According to rev-vdW-DF2//r2SCAN+rVV10, the (111) surface of cubic bixbyite In₂O₃, initially clean, following adsorption of 5.1 HBr nm⁻² (1.78 nm² surface cell) (remark: a rebuilt layer, which a real surface needn't reach) has a shift of the vacuum level from the unmodified surface (against the potential deep in the slab) of 1.00 eV.

According to B2GP-PLYP-D3(BJ)//ωB97X-D3(BJ), the gas-phase dissociative ionization e⁻ + IrCp(C2Me2) → Ir(C2Me2) + Cp⁺ + 2 e⁻ (C2Me2: 2-butyne) (remark: not checked against measurements) has a thermochemical threshold energy at 0 K of 13.25 eV.

According to RPBE//rev-vdW-DF2, SiH₂I* on NiSi(010) (Ni/Si termination, cell with b < a < c) (remark: the same calculation in rev-vdW-DF2 missed its lab check) has a formation energy (against SiH4(g), HI(g) and H2(g)) of -1.04 eV.

According to transition-state theory on r2SCAN+rVV10, the reaction Ru(tmm)(CO)3 → Ru(tmm)(CO)2* + CO (Ru(tmm)(CO)3 = tricarbonyl(trimethylenemethane)ruthenium) at a full inhibitor layer of butanethiol (bound by BuSH + OH* → C4H9S* + H2O; 2.7 per nm²) on a-TiO₂ slab with 4.1 surface OH per nm² (1.46 nm² surface unit cell, gas-phase pressure of 10 Pa) (remark: not checked against measurements; one patch of a glass that a learned potential made; with estimated vibrations) has a log10 of the prefactor of the reaction from the adsorbed state in s⁻¹ (250 °C) of 12.7 and a log10 of the rate constant of the reaction from the adsorbed state in s⁻¹ (250 °C) of -6.3.

According to CCSD(T)//ωB97X-D3(BJ), the gas-phase dissociative ionization e⁻ + SiCl3(OSiH3) → SiCl3 + SiH3O⁺ (rearranged) + 2 e⁻ (remark: not checked against measurements) has a thermochemical threshold energy at 0 K of 12.05 eV.

According to TASK on r2SCAN geometries, InAs (F-43m) at 6.25% Ge occupancy of the In site (1.1×10²¹ Ge atoms per cm³) (neutral dopants in a periodic supercell, lattice constants fixed at the undoped r2SCAN+rVV10 values, without SOC) (remark: not checked against measurements) has a shift of the valence band edge on doping (aligned at the host's cores) of -0.068 eV, a spectral weight kept by the valence band edge of 98 %, a share of the valence band edge on Ge of 0.7 %, a shift of the conduction band edge on doping (aligned at the host's cores) of -0.336 eV, a spectral weight kept by the conduction band edge of 89 % and a share of the conduction band edge on Ge of 7.5 %.

At the harmonic transition-state theory on RPBE//rev-vdW-DF2 level, splitting of Al(CH₃)₃I* into Al(CH₃)₂I* + CH₃* on the mixed aluminum/scandium-terminated Al₃Sc(111) surface (remark: an adsorbate has partly split; no saddle, as the path falls straight to the products) shows a log10 of the forward rate constant in s⁻¹ (200 °C) of 6.5, a log10 of the forward rate constant in s⁻¹ (300 °C) of 7.5 and a log10 of the forward rate constant in s⁻¹ (400 °C) of 8.1.

According to ωB97X-D3(BJ), gaseous BMeI2⁻ (doublet, anion of: diiodo(methyl)borane) has a Hirshfeld charge on the B atom of -0.15 e, a Hirshfeld charge on the methyl ligand of -0.23 e, a Hirshfeld charge on each I atom of -0.31 e, a Hirshfeld spin population on the B atom of 0.65, a Hirshfeld spin population on the methyl ligand of 0.11 and a Hirshfeld spin population on each I atom of 0.12.

At the r2SCAN+rVV10 level, the reaction MoO2Cl2 → MoO2Cl* + Cl* at a full inhibitor layer of HCOOH (bound by HCOOH → CHO2* + ½ H2; 7.2 per nm²) on bare Mo(110) (1.54 nm² cell) (remark: not checked against measurements) shows a reaction energy (from the separated reactants to the adsorbed products) of 0.51 eV.

At the HSE06-D3(BJ)//r2SCAN+rVV10 level, the reaction Ru(chd)(CO)3 → Ru(chd)(CO)2* + CO (Ru(chd)(CO)3 = tricarbonyl(1,3-cyclohexadiene)ruthenium) on methylated a-SiO₂ slab modeling SiOCH, bearing 2.8 Si-CH₃ groups and 1.4 OH groups per nm² (1.45 nm² supercell) (remark: r2SCAN+rVV10 missed its lab check on barriers; one patch of a glass that a learned potential made; the slab may have a lower form) shows an activation barrier (from the adsorbed state) of 1.67 eV and a transition-state energy (relative to the separated reactants) of 0.92 eV.

At the ωB97X-D3(BJ) level, the vapor-phase conversion of Ru(CH₂CHCHCH₂)(CO)₂ into RuH(CH₂CHCHCH₂)(NH₂)(CO)₂ via NH₃ oxidative addition shows an activation entropy at 298 K and 1 bar (from separated reactants, singlet path) of -154.6 J/(mol K) and a zero-point contribution to the activation enthalpy (from separated reactants, singlet path) of -2.2 kJ/mol.

At the HSE06-D3(BJ)//r2SCAN+rVV10 with a CCSD(T) cluster correction level, the etch step (*N)2(*NH)SiH + HF(g) + H2O(g) → (*N)2(*NH)SiF + H2(g) + H2O(g) (HF replacing H, with H2O as the proton's relay) on β-Si₃N₄(0001) slab capped with 6.0 NH₂/nm² and 6.0 NH/nm² (1.50 nm² surface cell) (remark: not checked against measurements) shows a co-adsorption energy of both molecules before reaction (negative if bound) of -1.16 eV, a reaction energy (from the separated reactants to the separated products) of -1.52 eV, a reaction energy (from the separated reactants to the adsorbed products, before desorption) of -1.99 eV and a desorption energy of both gaseous products of 0.47 eV.

At the PBEsol (partly with r2SCAN force constants) + T-matrix and Boltzmann transport level, a Cu dopant on an Al site (CuAl) in zinc-blende AlSb (BTE-RTA, T = 300 K, q = -2, n_def = 1e20 cm⁻³, carrier-phonon scattering not included) (remark: the same calculation in r2SCAN missed its lab check on dopants that give free carriers; the defect's scattering is probably a little low) shows a phonon frequency (below which 50% of the heat is carried) of 1.1 THz and a phonon mean free path (below which 50% of the heat is carried) of 540 nm.

At the B3LYP-D4/C-PCM level, the 1st TS of W-O scission in WO₃ wet etching (etchant H₂SO₄, water solvent, cluster model WO₂(OH)-OWO₂OH) (3 further explicit waters, etchant at 1 mol/L, its parts already together, a path on which the metal first binds the new group; at this point: W-O forms) shows a W-O distance (bond to the leaving group) of 1.942 Å, a magnitude of the imaginary frequency of 51 cm-1, a W-O distance (forming bond) of 3.161 Å and an angle between the forming bond and the bond to the leaving group of 85 degrees.

According to r2SCAN + T-matrix and Boltzmann transport, a Pb dopant on an In site (PbIn) in zinc-blende InP (q = +1, n_def = 1 × 10²⁰ cm⁻³, no scattering by free carriers) (remark: this method missed its lab check on dopants that give free carriers) has a lattice thermal conductivity at 300 K (with only the defect's mass change) of 29.0 W/(m K).

According to ωB97X-D3(BJ), the gas-phase reaction Si(CH3)3(OCH3) + Si(OH)2(OSiH3)2 → Si(CH3)3(OSi(OH)(OSiH3)2) + CH3OH (second reactant: a molecular model of a geminal silanol; surface modeled: silica) has a Si-O distance (new bond in the first product) of 1.67 Å, a Si-O Mayer bond order (new bond in the first product) of 1.02, a Hirshfeld charge on the Si at the reaction site in the first product of 0.46 e, a H-O distance (new bond in the second product) of 0.96 Å and a H-O Mayer bond order (new bond in the second product) of 0.98.

According to r2SCAN+rVV10, the band of the antisymmetric Si-H stretch of SiH3 bonded to Si (2 modes per cell) at the reacting site before the step Si2H5* → SiH* + SiH4(g) (at two bonded surface atoms (Si-Si2H5 and Si-H)) on otherwise H-covered Si(110) (1.3 nm² cell) has a mean length of the stretching bonds of 1.485 Å and a Cartesian force constant between the bond's two atoms (along the bond) of 16.7 eV/Å².

According to r2SCAN, an O atom (bonded to 1 In, 1 Ga and 1 Zn; 2.96 Å from the defect) at an O vacancy holding one H (charge +1; as H on metal; the missing O was bonded to 1 In, 1 Ga and 2 Zn; nearest metals In at 2.0 Å, Zn at 2.3 Å, Zn at 2.4 Å, Ga at 2.7 Å and Zn at 3.5 Å) in amorphous In-Ga-Zn oxide (In:Ga:Zn = 1:1:2) (remark: not checked against measurements; a learned potential made the glass; includes a lasting rearrangement of the glass; without the cell's charged background, about 0.2 eV higher per unit of positive charge; with the core hole its sign may differ) has an initial-state O 1s binding-energy shift (relative to its element's mean in the defect-free film) of -0.13 eV and an initial-state O 1s binding-energy shift (relative to the same atom without the defect) of 0.12 eV.

According to r2SCAN-D4//ωB97X-D3(BJ), the gas-phase ion-pair formation e⁻ + SnH2(NHMe2) → SnH2⁻ + HNMe2⁺ + e⁻ (remark: not checked against measurements) has a thermochemical threshold energy at 0 K of 7.71 eV.

At the PBEsol level, polar orthorhombic (Pca21) ZrO2 ((001) film at +1% biaxial strain, uniform polarization reversal with oxygen crossing the cation planes, through Pbcm) (remark: not checked against measurements) shows a switching barrier of 138.4 meV per formula unit and a spontaneous polarization (half the charge switched along c) of 67.5 μC/cm².

According to HSE06 band edges on the r2SCAN+rVV10 line-up, an orthorhombic (Pca2_1) Hf₀.₅Zr₀.₅O₂(001) ferroelectric capacitor with Mo(110) electrodes at zero bias (8 cation planes thick, ordered alloy, bcc Mo strained to fit the film, abrupt single-domain model, polarization counted from cubic fluorite, with Ta in place of all the outermost cations and 1/2 O added for each outermost cation at its top interface, polarized toward the top interface) (remark: this method missed its lab check) has an electron barrier (interface that the polarization points away from) of 2.06 eV, an electron barrier (interface that the polarization points toward) of 1.66 eV, a hole barrier (interface that the polarization points away from) of 3.70 eV and a hole barrier (interface that the polarization points toward) of 4.10 eV.

According to r2SCAN, an Os substitutional (OsC) in cubic diamond (C) (lowest formation energy configuration for each q) (remark: one charge would lose its carrier to a band) has a transition level above valence band (0/-1) of 4.53 eV, a pressure coefficient of the transition level's height above the valence band (0/-1) of 4 meV/GPa and a pressure coefficient of the transition level's depth below the conduction band (0/-1) of 1 meV/GPa.

At the TASK on r2SCAN geometries level, SiGe (F-43m) at 6.25% Pb occupancy of the Si site (1.5×10²¹ Pb atoms per cm³) (ordered alloy, neutral dopants in a periodic supercell, undoped r2SCAN lattice parameters, without SOC) (remark: not checked against measurements) shows an energy of the conduction valley at L relative to the band edge (undoped host) of 0.541 eV and a change on doping in the energy of the conduction valley at L relative to the band edge of -0.015 eV.

According to r2SCAN, an O atom (of a hydroxyl; neighbours Ga at 1.90 Å (which has 4 O), Zn at 2.10 Å (5 O); H at 0.977 Å; 0.98 Å from the defect) at interstitial H (charge -1; as a hydroxyl; nearest metals Ga at 2.3 Å, In at 2.4 Å, In at 2.6 Å, Zn at 2.7 Å and In at 2.7 Å) in amorphous InGaZnO_x (In/Ga/Zn molar ratio 4/1/1) (remark: not checked against measurements; a learned potential made the glass; metals trap two of the electrons, and in HSE06 such forms are almost never as stable as charge +1; without the cell's charged background, about 0.2 eV higher per unit of positive charge; with the core hole its sign may differ) has an initial-state O 1s binding-energy shift (relative to its element's mean in the defect-free film) of 0.62 eV and an initial-state O 1s binding-energy shift (relative to the same atom without the defect) of 0.64 eV.

According to optB88-vdW//rev-vdW-DF2, conversion of the ring species cyclo[C(CH₂CH₃)CH₂CH₂CH₂CH]* to cyclo[C(CH₂CH₃)CH₂CH₂CHCH]* with release of H* onto Ru(10-11) (remark: the same calculation in rev-vdW-DF2 missed its lab check) has an activation barrier from the adsorbed reactant of 0.35 eV and an energy of the transition state relative to the gas-phase reactant of -1.35 eV.

According to r2SCAN, an O atom (bonded to 1 Ga and 3 Zn; 3.55 Å from the defect) at an O vacancy holding one H (charge +1; as H on metal; the missing O was bonded to 3 Ga; nearest metals Ga at 1.8 Å, Ga at 2.0 Å, Ga at 2.2 Å, Ga at 3.1 Å and Zn at 3.1 Å) in amorphous InGaZnO_x (In/Ga/Zn molar ratio 1/4/1) (remark: not checked against measurements; a learned potential made the glass; without the cell's charged background, about 0.2 eV higher per unit of positive charge; with the core hole its sign may differ) has an initial-state O 1s binding-energy shift (relative to its element's mean in the defect-free film) of 0.24 eV and an initial-state O 1s binding-energy shift (relative to the same atom without the defect) of 0.20 eV.

According to rev-vdW-DF2, the net ALD reaction W(CH₃)₆(g) + 2 SiH₂I₂(g) → WSi₂(s) + 4 HI(g) + 6 CH₃(g) (remark: this method missed its lab check, putting depositions too far uphill) has an electronic reaction energy of 8.84 eV, a reaction free energy with each gas at 1 bar (200 °C) of 3.33 eV, a reaction free energy with each gas at 1 bar (300 °C) of 2.34 eV and a reaction free energy with each gas at 1 bar (400 °C) of 1.36 eV.

According to r2SCAN, the N_O defect in amorphous InGaZnO₄ with a low mass density of 5.53 g cm⁻³ (original O-site coordination: Ga, Zn and In at 1.86, 1.96 and 2.11 Å, respectively) (remark: a learned potential made the glass; not checked against measurements, and a related check on crystals missed; a single hole may be bound too weakly; one site in one model) has a transition level below conduction band (+1/0) of 0.80 eV, a transition level below conduction band (0/-1) of 0.61 eV, a transition level above valence band (+1/0) of 0.73 eV and a transition level above valence band (0/-1) of 0.91 eV.

At the r2SCAN on HSE06 geometries level, the vacancy-H pair (v_{Sr}–Hᵢ) in tetragonal SrTiO₃ (charge 0, spin 1/2, about C1 symmetry, nucleus: O with 2 Ti at 1.88 to 1.98 Å and 3 Sr at 2.61 to 2.78 Å, 2.77 Å from the atom with the most spin) (remark: this charge is never the stable one; some of the distortion may be the host's own) shows a net spin on the atom (in its Voronoi cell) of 0.044 electrons.

At the LDA level, magnesium- and titanium-codoped wurtzite AlN, with 12.5% and 12.5% of cation sites occupied, respectively (σ = 0, Al₃₆Mg₆Ti₆N₄₈ SQS (one configuration), homogeneous P reversal, wurtzite → h-BN-like → inverted wurtzite) (remark: not checked against measurements) shows a switching barrier of 79.1 meV per formula unit, an energy of the reversed state relative to the start, with the dopants left in place of -3.6 meV per formula unit and a spontaneous polarization (half the charge switched along c) of 126.5 μC/cm².

At the r2SCAN-D4//ωB97X-D3(BJ) level, the gas-phase dissociative electron attachment e⁻ + Ir(dmae)2 → Ir(dmae) + dmae⁻ (dmae: 2-dimethylaminoethoxo) (remark: not checked against measurements) shows a thermochemical threshold energy at 0 K of 4.08 eV.

At the HSE06 ΔSCF on r2SCAN+rVV10 geometries level, a C atom (in C3H9Si; bonded to 3 H and Si; one of 3 alike) of the adsorbed product of the step SiMe3(NMe2) → SiMe3* + NMe2* on pristine p(2×2)-reconstructed Ge(100) with buckled dimers (θ = 0.78 nm⁻²) (remark: not checked against measurements; the product may have lower forms) shows a core-level C 1s binding-energy shift (relative to C bonded to 3 H and Si in gaseous SiMe3(NMe2)) of -0.95 eV.